an isolated pair of neutral Si and Xe atoms, lowest electronic state found, spin-unrestricted by scalar-relativistic Hartree-Fock (remark: unlike r2SCAN's) -> difference between the numbers of majority- and minority-spin electrons at 0.45 Å 4
isolated P⁰–Cu⁰ atom pair, lowest-energy spin-unrestricted solution found by scalar-relativistic r2SCAN -> difference between the numbers of majority- and minority-spin electrons at 1.4 Å 2, difference between the numbers of majority- and minority-spin electrons at 1.5 Å 2, difference between the numbers of majority- and minority-spin electrons at 1.6 Å 2, difference between the numbers of majority- and minority-spin electrons at 1.8 Å 2, difference between the numbers of majority- and minority-spin electrons at 2 Å 2
isolated Sc⁰–Se⁰ atom pair, lowest-energy spin-unrestricted solution found by scalar-relativistic CCSD(T) (remark: less sure, as one determinant describes the pair poorly; unlike r2SCAN's) -> difference between the numbers of majority- and minority-spin electrons at 1.2 Å 1
an isolated pair of neutral N and Co atoms, lowest electronic state found, spin-unrestricted by scalar-relativistic PBE0 (remark: unlike r2SCAN's) -> difference between the numbers of majority- and minority-spin electrons at 0.9 Å 0.00, difference between the numbers of majority- and minority-spin electrons at 1 Å 0.00
isolated P⁰–Hf⁰ atom pair, lowest-energy spin-unrestricted solution found by scalar-relativistic r2SCAN -> difference between the numbers of majority- and minority-spin electrons at 0.25 Å 1, difference between the numbers of majority- and minority-spin electrons at 0.3 Å 1, difference between the numbers of majority- and minority-spin electrons at 0.35 Å 1, difference between the numbers of majority- and minority-spin electrons at 0.4 Å 1, difference between the numbers of majority- and minority-spin electrons at 0.45 Å 1, difference between the numbers of majority- and minority-spin electrons at 0.5 Å 1
isolated Ti⁰–Os⁰ atom pair, lowest-energy spin-unrestricted solution found by scalar-relativistic Hartree-Fock (remark: unlike r2SCAN's) -> difference between the numbers of majority- and minority-spin electrons at 0.3 Å 2, difference between the numbers of majority- and minority-spin electrons at 0.35 Å 2
isolated I⁰–Xe⁰ atom pair, lowest-energy spin-unrestricted solution found by scalar-relativistic r2SCAN -> difference between the numbers of majority- and minority-spin electrons at 2.8 Å 1, difference between the numbers of majority- and minority-spin electrons at 3 Å 1, difference between the numbers of majority- and minority-spin electrons at 3.25 Å 1, difference between the numbers of majority- and minority-spin electrons at 3.5 Å 1
an isolated pair of neutral Na and Ti atoms, lowest electronic state found, spin-unrestricted by scalar-relativistic r2SCAN -> difference between the numbers of majority- and minority-spin electrons at 0.125 Å 3, difference between the numbers of majority- and minority-spin electrons at 0.15 Å 3, difference between the numbers of majority- and minority-spin electrons at 0.2 Å 1, difference between the numbers of majority- and minority-spin electrons at 0.25 Å 1, difference between the numbers of majority- and minority-spin electrons at 0.3 Å 1, difference between the numbers of majority- and minority-spin electrons at 0.35 Å 1
an isolated pair of neutral B and N atoms, lowest electronic state found, spin-unrestricted by scalar-relativistic r2SCAN -> difference between the numbers of majority- and minority-spin electrons at 0.05 Å 0.00, difference between the numbers of majority- and minority-spin electrons at 0.125 Å 2, difference between the numbers of majority- and minority-spin electrons at 0.2 Å 0.00, difference between the numbers of majority- and minority-spin electrons at 0.25 Å 0.00, difference between the numbers of majority- and minority-spin electrons at 0.3 Å 0.00, difference between the numbers of majority- and minority-spin electrons at 0.35 Å 0.00
isolated Al⁰–As⁰ atom pair, lowest-energy spin-unrestricted solution found by scalar-relativistic Hartree-Fock (remark: unlike r2SCAN's) -> difference between the numbers of majority- and minority-spin electrons at 0.3 Å 0.00, difference between the numbers of majority- and minority-spin electrons at 1.8 Å 2
isolated Te⁰–Re⁰ atom pair, lowest-energy spin-unrestricted solution found by scalar-relativistic PBE0 (remark: unlike r2SCAN's) -> difference between the numbers of majority- and minority-spin electrons at 0.5 Å 3, difference between the numbers of majority- and minority-spin electrons at 1.8 Å 3, difference between the numbers of majority- and minority-spin electrons at 2 Å 3
isolated F⁰–I⁰ atom pair, lowest-energy spin-unrestricted solution found by scalar-relativistic r2SCAN -> difference between the numbers of majority- and minority-spin electrons at 1.8 Å 0.00
isolated P⁰–Sc⁰ atom pair, lowest-energy spin-unrestricted solution found by scalar-relativistic CCSD(T) (remark: less sure, as one determinant describes the pair poorly; unlike r2SCAN's) -> difference between the numbers of majority- and minority-spin electrons at 1.3 Å 0.00
isolated Fe⁰–Cs⁰ atom pair, lowest-energy spin-unrestricted solution found by scalar-relativistic r2SCAN -> difference between the numbers of majority- and minority-spin electrons at 0.3 Å 1, difference between the numbers of majority- and minority-spin electrons at 0.35 Å 3, difference between the numbers of majority- and minority-spin electrons at 0.4 Å 1, difference between the numbers of majority- and minority-spin electrons at 0.45 Å 1, difference between the numbers of majority- and minority-spin electrons at 0.5 Å 1, difference between the numbers of majority- and minority-spin electrons at 0.6 Å 1
isolated V⁰–Rb⁰ atom pair, lowest-energy spin-unrestricted solution found by scalar-relativistic Hartree-Fock (remark: unlike r2SCAN's) -> difference between the numbers of majority- and minority-spin electrons at 2.4 Å 4
isolated Cr⁰–Bi⁰ atom pair, lowest-energy spin-unrestricted solution found by scalar-relativistic r2SCAN -> difference between the numbers of majority- and minority-spin electrons at 0.3 Å 3, difference between the numbers of majority- and minority-spin electrons at 0.35 Å 1, difference between the numbers of majority- and minority-spin electrons at 0.4 Å 1, difference between the numbers of majority- and minority-spin electrons at 0.45 Å 1, difference between the numbers of majority- and minority-spin electrons at 0.5 Å 1, difference between the numbers of majority- and minority-spin electrons at 0.6 Å 1
isolated Ga⁰–Nb⁰ atom pair, lowest-energy spin-unrestricted solution found by scalar-relativistic r2SCAN -> difference between the numbers of majority- and minority-spin electrons at 0.3 Å 0.00, difference between the numbers of majority- and minority-spin electrons at 0.35 Å 0.00, difference between the numbers of majority- and minority-spin electrons at 0.4 Å 0.00, difference between the numbers of majority- and minority-spin electrons at 0.45 Å 0.00, difference between the numbers of majority- and minority-spin electrons at 0.5 Å 0.00, difference between the numbers of majority- and minority-spin electrons at 0.6 Å 2
isolated P⁰–Y⁰ atom pair, lowest-energy spin-unrestricted solution found by scalar-relativistic PBE0 (remark: unlike r2SCAN's) -> difference between the numbers of majority- and minority-spin electrons at 1.3 Å 0.00, difference between the numbers of majority- and minority-spin electrons at 1.4 Å 0.00
isolated S⁰–W⁰ atom pair, lowest-energy spin-unrestricted solution found by scalar-relativistic CCSD(T) (remark: unlike r2SCAN's) -> difference between the numbers of majority- and minority-spin electrons at 0.7 Å 0.00, difference between the numbers of majority- and minority-spin electrons at 1.3 Å 2, difference between the numbers of majority- and minority-spin electrons at 1.4 Å 2, difference between the numbers of majority- and minority-spin electrons at 1.5 Å 2, difference between the numbers of majority- and minority-spin electrons at 1.6 Å 2
isolated Ne⁰–Ga⁰ atom pair, lowest-energy spin-unrestricted solution found by scalar-relativistic r2SCAN -> difference between the numbers of majority- and minority-spin electrons at 1 Å 1, difference between the numbers of majority- and minority-spin electrons at 1.1 Å 1, difference between the numbers of majority- and minority-spin electrons at 1.2 Å 1, difference between the numbers of majority- and minority-spin electrons at 1.3 Å 1, difference between the numbers of majority- and minority-spin electrons at 1.4 Å 1, difference between the numbers of majority- and minority-spin electrons at 1.5 Å 1
an isolated pair of neutral P and Pd atoms, lowest electronic state found, spin-unrestricted by scalar-relativistic CCSD(T) (remark: unlike r2SCAN's) -> difference between the numbers of majority- and minority-spin electrons at 0.3 Å 1, difference between the numbers of majority- and minority-spin electrons at 1.5 Å 1, difference between the numbers of majority- and minority-spin electrons at 1.6 Å 1, difference between the numbers of majority- and minority-spin electrons at 1.8 Å 1
an isolated pair of neutral C and Al atoms, lowest electronic state found, spin-unrestricted by scalar-relativistic r2SCAN -> difference between the numbers of majority- and minority-spin electrons at 0.3 Å 1, difference between the numbers of majority- and minority-spin electrons at 0.35 Å 1, difference between the numbers of majority- and minority-spin electrons at 0.4 Å 1, difference between the numbers of majority- and minority-spin electrons at 0.45 Å 1, difference between the numbers of majority- and minority-spin electrons at 0.5 Å 1, difference between the numbers of majority- and minority-spin electrons at 0.6 Å 1
isolated Se⁰–In⁰ atom pair, lowest-energy spin-unrestricted solution found by scalar-relativistic r2SCAN (remark: the basis may hold a barely bound electron too tightly; spin-contaminated, so the true ground state's may differ) -> difference between the numbers of majority- and minority-spin electrons at 0.4 Å 1
isolated B⁰–Xe⁰ atom pair, lowest-energy spin-unrestricted solution found by scalar-relativistic ωB97M-V (remark: unlike r2SCAN's) -> difference between the numbers of majority- and minority-spin electrons at 1.1 Å 1, difference between the numbers of majority- and minority-spin electrons at 1.2 Å 1, difference between the numbers of majority- and minority-spin electrons at 1.3 Å 1, difference between the numbers of majority- and minority-spin electrons at 1.4 Å 1, difference between the numbers of majority- and minority-spin electrons at 1.5 Å 1, difference between the numbers of majority- and minority-spin electrons at 1.6 Å 1